Simulation summary

gaseous BF3(AsH3) by PBE0-D3(BJ) -> dipole moment 1.21 D, HOMO energy -8.31 eV, calculated HOMO-LUMO gap 7.79 eV, zero-point energy 92.8 kJ/mol, standard entropy at 298 K 375 J/(mol K), harmonic wavenumber of the strongest infrared band 1462 cm-1
Ta₆Zn₇ (R3̄m, rhombohedral) by RPBE//rev-vdW-DF2 (remark: not checked against measurements) -> harmonic free energy of formation at 200 °C -0.036 eV/atom, harmonic free energy of formation at 300 °C -0.028 eV/atom, harmonic free energy of formation at 400 °C -0.020 eV/atom
reaction Ru(chd)(CO)3(g) + 3 N2O(g) → Ru(s) + C6H6(g) + 3 CO2(g) + H2(g) + 3 N2(g), chd: 1,3-cyclohexadiene by RPBE//rev-vdW-DF2 (remark: this method missed its lab check, putting depositions too far uphill) -> electronic reaction energy -8.20 eV, reaction free energy with each gas at 1 bar (200 °C) -10.99 eV, reaction free energy with each gas at 1 bar (300 °C) -11.50 eV, reaction free energy with each gas at 1 bar (400 °C) -12.01 eV
isolated system of one neutral lanthanum atom and one neutral bismuth atom, μ < 0 if Bi is δ−, lowest-energy electronic solution found by scalar-relativistic r2SCAN -> dipole moment (2.6 Å apart) -6.76 D
Si dangling bond with one Ge, one O and one Si neighbour near the interface of HfO₂/SiO₂ on (001)-oriented Si₀.₇₅Ge₀.₂₅ strained to Si, 0.6 Å into the Si0.75Ge0.25 from interface 1, the upper (001) face of Si0.75Ge0.25 against SiO2, total charge 0, reaction: Si• + NH3 → Si-NH2 + H by r2SCAN (remark: one path at one site in one model; the bonds that change differ from those named; the released atom ends up bonded, not free; not checked against measurements) -> energy of the transition state relative to the neutral dangling bond alone and NH3 in the gas 0.30 eV
CH₂C adsorbate on PtSi(011) with Si termination, indexed with axes b < a < c by rev-vdW-DF2 (remark: this method missed its lab check; the surface itself rearranges) -> formation energy (against CH4(g) and H2(g)) 3.06 eV
antipolar orthorhombic (Pbca) HfO2 with Al on 3.12% of the cation sites and Ta on 3.12% of the cation sites, stress-free, one quasi-random Hf30AlTaO64 cell by PBEsol (remark: not checked against measurements) -> calculated band gap (counting any defect levels) 3.7 eV
interstitial Ba in organosilicate glass (SiCOH) with a CH3/Si ratio of 2/3, net charge 0, mean of per-cell minimum-energy sites by r2SCAN (remark: not checked against measurements; the glass is a bond-switching model) -> solution energy (against bulk Ba) -0.07 eV, solution energy (against a free Ba atom) -2.08 eV
pristine α-Al₂O₃(0001), band of the antisymmetric C-H stretch of CH3 bonded to Si (the lower in wavenumber of 2 such; 2 modes per cell) at the reacting site after the step SiMe3(NMe2) → SiMe3* + NMe2*, cell area 1.4 nm² by PBEsol (remark: not checked against measurements; the product may have lower forms; rough, from few k-points) -> infrared intensity (per cell, summed over both in-plane directions) 34 km/mol
fluorinated m-HfO₂(1̄11) with 18.3 F/nm², reaction Hf* + 4 F* + 2 HCl(g) → Hf vacancy + HfF2Cl2(g) + 2 HF(g) at a top Hf atom (originally bonded to already come out onto the surface, 6.3 Å from its site, and has 6 F), rebuilt surface, 1.31 nm² simulation cell by r2SCAN+rVV10 (remark: this method missed its lab check on which materials etch; the surface has many rebuilt forms, and lower ones may exist; the surface is metastable, as it has a lower form) -> overall reaction energy per atom removed 3.22 eV
isolated system of one neutral copper atom and one neutral xenon atom, pair energy minus the sum of the isolated-atom energies, lowest state found by scalar-relativistic CCSD(T) (remark: not checked against measurements) -> interaction energy (0.3 Å apart) 9474.6 eV, interaction energy (0.5 Å apart) 2266.4 eV, interaction energy (0.9 Å apart) 270.2 eV, interaction energy (1 Å apart) 165.5 eV, interaction energy (1.1 Å apart) 103.6 eV, interaction energy (1.2 Å apart) 66.22 eV
low-density a-InGaZnO₄ model with ρ = 5.24 g·cm⁻³, Zn atom (with a share of the trapped electrons; neighbours O at 1.92 and 1.94 Å; nearest metal Ga at 2.55 Å; 1.4 Å from the defect) at an O vacancy (charge 0; the missing O was bonded to 1 Ga and 2 Zn; nearest metals Zn at 1.4 Å, Zn at 1.6 Å, Ga at 1.6 Å, Zn at 3.5 Å and Ga at 3.6 Å) by r2SCAN (remark: a learned potential made the glass) -> gain of s electrons in the atom's sphere (relative to the same atom without the defect) 0.05